Calculated properties

Re2S3Te (space group Pm)
functional: rVV10
lowest optical phonon at the zone centre (negative if imaginary): 106.4 cm⁻¹

SrBe2P2 (space group P-3m1)
functional: DFT-PBEsol
formation energy: -0.71 eV/atom

Mo₃PtSe₈ (space group #148)
functional: DFT-PBEsol
density of states within about 0.4 eV of the Fermi level: 0.561 states/eV per atom
spin polarisation near the Fermi level: -20.00 %
shear modulus (Hill average): 61.77 GPa
Young's modulus (Hill average): 159.4 GPa
elastic constant C11: 201.7 GPa
elastic constant C12: 86.85 GPa

ZrNiAgAl (space group #164)
functional: r²SCAN+rVV10
density of states within about 0.2 eV of the Fermi level: 0.447 states/eV per atom

Cs₂NiF₅ (space group #123)
functional: r²SCAN+rVV10
largest spin moment on one atom: 0.842 μB

Li₃Zn (space group #139), at the lattice parameters of Pd₃Zn
functional: PET-OMAD-S (machine-learned potential)
remark: without LO-TO splitting
highest zone-center phonon: 434 cm-1

ZrAuCd₄ (space group #191), at the lattice parameters of ZrAuZn₄
functional: DFT-PBEsol
remark: without LO-TO splitting
highest zone-center phonon: 295 cm-1

211 MAX phase Ta₂AlC, biaxially strained by -1.2% in the (10-10) plane
functional: DFT-HSE06
remark: without LO-TO splitting
highest zone-center phonon: 713 cm-1

V2SbS (space group R3m)
functional: HSE12s+SOC
volume: 15.7 Å³/atom

Nb₂Mo₄IrGa (space group #6)
functional: SOGGA11
density of states within about 0.2 eV of the Fermi level: 1.089 states/eV per atom

LaAgO2 (space group P63/mmc)
functional: PBEsol+U
computed smallest direct gap: 2.899 eV

HfZrPtTe₅S (space group #8)
functional: r²SCAN+rVV10
density: 7.365 g/cm³
mean distance to the nearest neighbour: 2.655 Å
lattice constant a: 15.64 Å
lattice constant b: 3.911 Å
lattice constant c: 8.782 Å
β of the conventional cell: 107.7 °